Simulation summary

a VGe<sub>2</sub>/Si(100) Schottky contact was studied in r2SCAN, where its interface energy per unit area equals 1.09 J m-2.

Within r2SCAN, a V/CdZnTe<sub>2</sub>(110) Schottky contact is found to have an interface energy per unit area of 0.710 J m-2.

Within r2SCAN, a WSi<sub>2</sub>/AlP(001) Schottky contact is found to have an interface energy per unit area of 2.04 J m-2.

a CaSi/InGaAs<sub>2</sub>(001) Schottky contact was studied in r2SCAN, where its interface energy per unit area equals -0.656 J m-2.

Within r2SCAN, a TiGe<sub>2</sub>/GaAs(100) Schottky contact is found to have an interface energy per unit area of 0.863 J m-2.

a Sc/In<sub>2</sub>AsP(110) Schottky contact was studied in r2SCAN, where its interface energy per unit area equals -3.84 J m-2.

Within r2SCAN, Tl on SiGe(110) is found to have an interface energy per unit area of 0.849 J m-2.

Within r2SCAN, a W/AlSb(001) Schottky contact is found to have an interface energy per unit area of 1.70 J m-2.

Within r2SCAN, TiAl on ZnTe(110) is found to have an interface energy per unit area of 0.850 J m-2.

a ScGe/SiGe(100) Schottky contact was studied in r2SCAN, where its interface energy per unit area equals 0.896 J m-2.

Within r2SCAN, a HfGe<sub>2</sub>/AlAs(001) Schottky contact is found to have an interface energy per unit area of 0.0164 J m-2.

Within r2SCAN, a WSi<sub>2</sub>/Ge(110) Schottky contact is found to have an interface energy per unit area of 1.81 J m-2.

a Sr/InP(110) Schottky contact was studied in r2SCAN, where its interface energy per unit area equals -2.64 J m-2.

Within r2SCAN, a Pt<sub>2</sub>Ge/ZnTe(001) Schottky contact is found to have an interface energy per unit area of 0.826 J m-2.

Ni2Ge on Si(110) was studied in r2SCAN, where its interface energy per unit area equals 0.103 J m-2.

an Yb/InGaP<sub>2</sub>(001) Schottky contact was studied in r2SCAN, where its interface energy per unit area equals -2.58 J m-2.

Within r2SCAN, a Cr/AlAs(001) Schottky contact is found to have an interface energy per unit area of 1.95 J m-2.

Within r2SCAN, a BaSi<sub>6</sub>/SiGe(100) Schottky contact is found to have an interface energy per unit area of 0.0438 J m-2.

an YSb/AlGaSb<sub>2</sub>(001) Schottky contact was studied in r2SCAN, where its interface energy per unit area equals 0.508 J m-2.

Within r2SCAN, a Ba/ZnS(001) Schottky contact is found to have an interface energy per unit area of -4.11 J m-2.

Within r2SCAN, a TiAl/InAlAs<sub>2</sub>(001) Schottky contact is found to have an interface energy per unit area of 0.343 J m-2.

Within r2SCAN, a Re/SiGe(110) Schottky contact is found to have an interface energy per unit area of 1.07 J m-2.

a Sr/CdSe(10-10) Schottky contact was studied in r2SCAN, where its interface energy per unit area equals -4.33 J m-2.

Cr on InAlP2(110) was studied in r2SCAN, where its interface energy per unit area equals 1.44 J m-2.

Within r2SCAN, a TaGe<sub>2</sub>/BeTe(001) Schottky contact is found to have an interface energy per unit area of 1.07 J m-2.

a NbB<sub>2</sub>/ZnS(001) Schottky contact was studied in r2SCAN, where its interface energy per unit area equals 0.384 J m-2.

NiSi2 on BAs(001) was studied in r2SCAN, where its interface energy per unit area equals 1.03 J m-2.

a NiSb/InGaAs<sub>2</sub>(110) Schottky contact was studied in r2SCAN, where its interface energy per unit area equals 0.829 J m-2.

Er on AlP(001) was studied in r2SCAN, where its interface energy per unit area equals -1.59 J m-2.

a Ni/Ge(111) Schottky contact was studied in r2SCAN, where its interface energy per unit area equals 0.0170 J m-2.

Within r2SCAN, an Ir/GaAs(110) Schottky contact is found to have an interface energy per unit area of 1.02 J m-2.

EuSi2 on ZnTe(110) was studied in r2SCAN, where its interface energy per unit area equals -0.0894 J m-2.